amorphous phase of InGaZnO₄ (3 K/ps quench), O atom (neighbours Ga at 1.74 Å (which has 3 O), Zn at 1.95 Å (4 O), Zn at 2.00 Å (4 O); 3.03 Å from the defect) at an O vacancy (charge +2; the missing O was bonded to 1 In, 1 Ga and 1 Zn; nearest metals Zn at 2.2 Å, Ga at 2.5 Å, In at 2.7 Å, Ga at 3.2 Å and In at 3.4 Å) by r²SCAN (remark: not checked against measurements; a learned potential made the glass; without the cell's charged background, about 0.2 eV higher per unit of positive charge; with the core hole its sign may differ) -> initial-state O 1s binding-energy shift (relative to its element's mean in the defect-free film) 0.42 eV, initial-state O 1s binding-energy shift (relative to the same atom without the defect) 0.86 eV
tetragonal α-cristobalite SiO₂(101) slab covered by 2.4 OSi(CH3)3 and 2.4 OH per nm², etch step (*O)Si(CH3)3 + HCl(g) → *OH + SiCl(CH3)3(g) (HCl breaking the last Si-O back bond), surface unit cell of 1.63 nm² by rev-vdW-DF2//r2SCAN+rVV10 (remark: r2SCAN+rVV10 missed its lab check on barriers) -> activation barrier (from the adsorbed state) 1.69 eV, transition-state energy (relative to the separated reactants) 1.25 eV, reverse barrier (from the adsorbed products) 1.80 eV